| Compound | System | Theory | Remark | Quadrupole coupling C_Q of ¹¹⁵In [MHz] |
|---|---|---|---|---|
| amorphous InGaZnO4 generated with a cooling rate of 270 K/ps | In atom (bonded to 6 O; 2.92 Å from the defect) at interstitial H (charge -1; as a hydroxyl; nearest metals Zn at 2.6 Å, In at 2.7 Å, In at 2.7 Å, In at 2.7 Å and In at 2.9 Å) | HSE06 on r2SCAN geometries | such values missed their lab check, which had only other elements; a learned potential made the glass; it may ionize in a larger cell; metals trap two of the electrons, and in HSE06 such forms are almost never as stable as charge +1; the sign means little, as η is near 1 | 290 |